At the ωB97M-V/SMD//B3LYP-D4 with no outer waters level, [Sc(C2H7O7P2)(H2O)6]2+ (solvent: water) (square antiprismatic, singlet, ligand bound by 2 phosphoryl O, protonated at alcohol O and phosphoryl O ×3; ligand, in any protonation state: 1-hydroxyethane-1,1-diphosphonate) shows an intrinsic atomic orbital charge on Sc of 1.42 e, an intrinsic atomic orbital charge on the 1-hydroxyethane-1,1-diphosphonate ligand of -0.33 e, a mean intrinsic atomic orbital charge per water ligand of 0.15 e and an intrinsic atomic orbital charge on the most positive H of 0.455 e.